TaNbPd (P4/nmm) by PBEsol => lowest optical-branch frequency at the BZ center (negative for an imaginary mode) 78.49 1/cm, 300 K lattice-scattering resistivity in the basal plane 15.81 uOhm cm, phonon-limited resistivity along the c axis at room temperature 32.91 uOhm cm, EPC constant λ 0.440, mean free path of electrons at room temperature 5.860 nm
rhombohedral Al2 H6 Ra1 (#160) by PET-MAD-S 1.6 (machine-learned potential) => lowest optical-branch frequency at the BZ center (negative for an imaginary mode) -293.2 1/cm
tetragonal Ag8 Pt1 (#139) by PBEsol => lowest optical-branch frequency at the BZ center (negative for an imaginary mode) 95.45 1/cm
orthorhombic Mg2 S3 Te1 Zn2 (#65) by HSE06 => lowest optical-branch frequency at the BZ center (negative for an imaginary mode) -118.3 1/cm
tetragonal Ga1 La1 Zn3 (#107) by PET-OMat-S (machine-learned potential) => lowest optical-branch frequency at the BZ center (negative for an imaginary mode) 54.95 1/cm
rhombohedral In (#166) by r2SCAN => lowest optical-branch frequency at the BZ center (negative for an imaginary mode) 13.37 1/cm
monoclinic Br2 Cs1 In1 (#15) by PBEsol => lowest optical-branch frequency at the BZ center (negative for an imaginary mode) 23.89 1/cm, direction-averaged optical dielectric constant 3.857, long-wavelength index of refraction (isotropic average) 1.964
rhombohedral As1 Sb3 Se2 Te4 (#160) by r2SCAN+D3(BJ) => lowest optical-branch frequency at the BZ center (negative for an imaginary mode) 15.23 1/cm
LT-ZrMo$_2$O$_8$, biaxially strained by +0.8% in the (001) plane by r2SCAN => lowest optical-branch frequency at the BZ center (negative for an imaginary mode) 36.04 1/cm, direction-averaged optical dielectric constant 3.436, long-wavelength index of refraction (isotropic average) 1.854
Cs3RbTe2 (P-4m2), -1.5% biaxial strain in the (001) plane by r2SCAN+D3(BJ) => lowest optical-branch frequency at the BZ center (negative for an imaginary mode) 36.10 1/cm, direction-averaged optical dielectric constant 3.322, long-wavelength index of refraction (isotropic average) 1.823, optical anisotropy Δn (n$_e$ − n$_o$) 0.008
Rb2AcYS4 (P2/m) by r2SCAN => lowest optical-branch frequency at the BZ center (negative for an imaginary mode) 58.04 1/cm, direction-averaged optical dielectric constant 4.229, long-wavelength index of refraction (isotropic average) 2.057
hexagonal Co3 Ga2 Sr1 (#191) by r2SCAN (remark: doubtful) => lowest optical-branch frequency at the BZ center (negative for an imaginary mode) 90.23 1/cm
orthorhombic Ga1 In1 P1 Sb1 (#25) by r2SCAN => lowest optical-branch frequency at the BZ center (negative for an imaginary mode) 33.40 1/cm
tetragonal Mg1 Na2 Si1 Te4 (#121) by LDA+SOC => lowest optical-branch frequency at the BZ center (negative for an imaginary mode) 55.55 1/cm
CaAu2 (Imma) by PBEsol => lowest optical-branch frequency at the BZ center (negative for an imaginary mode) 41.84 1/cm
tetragonal Hg1 Nb1 Rh2 (#139), biaxially strained by +1% in the (001) plane by SevenNet-l3i5 (machine-learned potential) (remark: doubtful: it relaxed to a cell whose proportions differ from the given one's by over 8%) => lowest optical-branch frequency at the BZ center (negative for an imaginary mode) -59.29 1/cm
LaTiPt2Zn (I-4m2) by SevenNet-l3i5 (machine-learned potential) => lowest optical-branch frequency at the BZ center (negative for an imaginary mode) 51.98 1/cm
monoclinic Ge1 Pb1 S6 Se2 Zr2 (#8), at a pressure of 6 GPa by r2SCAN+D3(BJ) => lowest optical-branch frequency at the BZ center (negative for an imaginary mode) 46.70 1/cm
BaSn2F6 (Immm) by r2SCAN => lowest optical-branch frequency at the BZ center (negative for an imaginary mode) -107.5 1/cm, direction-averaged optical dielectric constant 3.107, long-wavelength index of refraction (isotropic average) 1.763
monoclinic F4 O2 Os1 Rb2 (#12) by r2SCAN => lowest optical-branch frequency at the BZ center (negative for an imaginary mode) 69.55 1/cm, direction-averaged optical dielectric constant 2.546, long-wavelength index of refraction (isotropic average) 1.596
Sc2RuIn (P4/mmm), at 1.5 GPa by AM05 => lowest optical-branch frequency at the BZ center (negative for an imaginary mode) 112.6 1/cm
MgAl2Se4 (P-42m) by LDA => lowest optical-branch frequency at the BZ center (negative for an imaginary mode) 84.07 1/cm
monoclinic Hg2 S1 Se3 Te2 (#8), +1.5% biaxial strain in (001), no Poisson relaxation by HSE06+D3(BJ) => lowest optical-branch frequency at the BZ center (negative for an imaginary mode) -78.73 1/cm
rhombohedral Mg2 Pb5 S5 Se2 (#160) by PBEsol => lowest optical-branch frequency at the BZ center (negative for an imaginary mode) 28.32 1/cm, κ$_l$,avg (300 K) 1.110 W/(m K), phonon thermal conductivity κ$_{ph}$ in the plane normal to c at room temperature 1.169 W/(m K), lattice thermal conductivity parallel to c (300 K) 0.991 W/(m K), lattice thermal conductivity (κ$_{xx}$ + κ$_{yy}$ + κ$_{zz}$)/3 at room temperature with one isotope per element 1.111 W/(m K)
LiVTe2 (P63/mmc), +2% biaxial strain in the (0001) plane, other dimensions held by PET-OMAD-S (machine-learned potential) => lowest optical-branch frequency at the BZ center (negative for an imaginary mode) 33.98 1/cm
CaRh2GaGe (I4mm) by PBEsol => lowest optical-branch frequency at the BZ center (negative for an imaginary mode) 128.3 1/cm, 300 K lattice-scattering resistivity in the basal plane 19.59 uOhm cm, phonon-limited resistivity along the c axis at room temperature 11.61 uOhm cm, EPC constant λ 0.275, mean free path of electrons at room temperature 9.504 nm
tetragonal Ag1 Ga1 Se4 Sn1 (#82) by r2SCAN => lowest optical-branch frequency at the BZ center (negative for an imaginary mode) 45.35 1/cm, direction-averaged optical dielectric constant 7.470, long-wavelength index of refraction (isotropic average) 2.733
orthorhombic Au1 I3 Rb4 (#65), at a pressure of 6 GPa by r2SCAN+D4 => lowest optical-branch frequency at the BZ center (negative for an imaginary mode) -30.76 1/cm, direction-averaged optical dielectric constant 3.480, long-wavelength index of refraction (isotropic average) 1.865
monoclinic Pb3 S5 Se1 Sn3 (#8), biaxially strained by -0.75% in the (100) plane by HSE06 => lowest optical-branch frequency at the BZ center (negative for an imaginary mode) 42.12 1/cm
Pt2Mo-type VNi$_2$ (#71), biaxially strained by -1.6% in the (010) plane by MEAM (force field) (remark: doubtful: it relaxed to a cell whose proportions differ from the given one's by over 8%) => lowest optical-branch frequency at the BZ center (negative for an imaginary mode) 255.3 1/cm
rhombohedral Cu3 S3 Se1 V1 (#160) by r2SCAN => lowest optical-branch frequency at the BZ center (negative for an imaginary mode) 87.43 1/cm
rhombohedral La6 Mo1 O12 (#148), at a pressure of 6 GPa by PBEsol => lowest optical-branch frequency at the BZ center (negative for an imaginary mode) 88.84 1/cm, direction-averaged optical dielectric constant 5.135, long-wavelength index of refraction (isotropic average) 2.266, optical anisotropy Δn (n$_e$ − n$_o$) -0.081